Within harmonic transition-state theory on r²SCAN+rVV10//rev-vdW-DF2, the decomposition of CHNH* into HCN* and H* over Si/Ti-terminated TiSi2(131) in the C54 phase (lattice constants ordered a < b < c) (remark: the same calculation in rev-vdW-DF2 missed its lab check on barriers) is found to have a log10 of the forward rate constant in s⁻¹ (200 °C) of 2.9, a log10 of the forward rate constant in s⁻¹ (300 °C) of 4.7 and a log10 of the forward rate constant in s⁻¹ (400 °C) of 6.0.

Within harmonic transition-state theory on optB88-vdW//rev-vdW-DF2, decomposition of adsorbed Rh(CO)2 to adsorbed Rh(CO) and adsorbed CO on Al/Rh-terminated RhAl(110) (remark: the same calculation in rev-vdW-DF2 missed its lab check on barriers) is found to have a log10 of the forward rate constant in s⁻¹ (200 °C) of 6.5, a log10 of the forward rate constant in s⁻¹ (300 °C) of 7.7, a log10 of the forward rate constant in s⁻¹ (400 °C) of 8.5 and a log10 of the backward rate constant in s⁻¹ (300 °C, per site at unit coverages) of 9.8.

the reaction TiBr3* → TiBr2* + Br* on Al-terminated γ-TiAl(110) was studied in harmonic transition-state theory on RPBE//rev-vdW-DF2 (remark: may include the slab's own magnetism), where its log10 of the forward rate constant in s⁻¹ (200 °C) equals 10.1, its log10 of the forward rate constant in s⁻¹ (300 °C) equals 10.5, its log10 of the forward rate constant in s⁻¹ (400 °C) equals 10.8 and its log10 of the backward rate constant in s⁻¹ (300 °C, per site at unit coverages) equals 11.6.

Within harmonic transition-state theory on rev-vdW-DF2, the reaction Mo(C6H6)* → Mo(cyclo[CCHCHCHCHCH])* + H* on Mo(321) (remark: this method missed its lab check on barriers; the barrier may be far too high, as the path may not begin at the reactant's lowest pose) is found to have a log10 of the forward rate constant in s⁻¹ (200 °C) of 4.1, a log10 of the forward rate constant in s⁻¹ (300 °C) of 5.8, a log10 of the forward rate constant in s⁻¹ (400 °C) of 7.0 and a log10 of the backward rate constant in s⁻¹ (300 °C, per site at unit coverages) of 1.6.

loss of one H atom from adsorbed SiH2I to the surface, forming SiHI* and H*, on Si-terminated TaSi2(10-12) was studied in harmonic transition-state theory on RPBE//rev-vdW-DF2, where its log10 of the forward rate constant in s⁻¹ (200 °C) equals 11.1, its log10 of the forward rate constant in s⁻¹ (300 °C) equals 11.5, its log10 of the forward rate constant in s⁻¹ (400 °C) equals 11.8 and its log10 of the backward rate constant in s⁻¹ (300 °C, per site at unit coverages) equals 8.6.

the reaction SiH3OC(CH3)(CHC(CH3)(O))* → SiH2OC(CH3)(CHC(CH3)(O))* + H* on Pt(111) was studied in harmonic transition-state theory on r²SCAN+rVV10//rev-vdW-DF2 (remark: the same calculation in rev-vdW-DF2 missed its lab check on barriers; a lower, chelated state may have been missed; it probably has a faster way to split; the saddle is mainly another motion than the bond's breaking), where its log10 of the forward rate constant in s⁻¹ (200 °C) equals 12.6, its log10 of the forward rate constant in s⁻¹ (300 °C) equals 12.5 and its log10 of the forward rate constant in s⁻¹ (400 °C) equals 12.5.

the reaction RuCp(CO)2* → Ru(CO)2* + (Cp)* on Ru(10-15) was studied in harmonic transition-state theory on optB88-vdW//rev-vdW-DF2 (remark: the same calculation in rev-vdW-DF2 missed its lab check on barriers), where its log10 of the forward rate constant in s⁻¹ (200 °C) equals 9.3, its log10 of the forward rate constant in s⁻¹ (300 °C) equals 9.9, its log10 of the forward rate constant in s⁻¹ (400 °C) equals 10.3 and its log10 of the backward rate constant in s⁻¹ (300 °C, per site at unit coverages) equals 7.9.

AlH(CH3)2Cl* → Al(CH3)2Cl* + H* on Al/Co-terminated CoAl(110) was studied in harmonic transition-state theory on optB88-vdW//rev-vdW-DF2 (remark: the same calculation in rev-vdW-DF2 missed its lab check on barriers; the barrier may be too low, as DFT didn't follow the whole path), where its log10 of the forward rate constant in s⁻¹ (200 °C) equals 8.6, its log10 of the forward rate constant in s⁻¹ (300 °C) equals 9.2, its log10 of the forward rate constant in s⁻¹ (400 °C) equals 9.6 and its log10 of the backward rate constant in s⁻¹ (300 °C, per site at unit coverages) equals 6.3.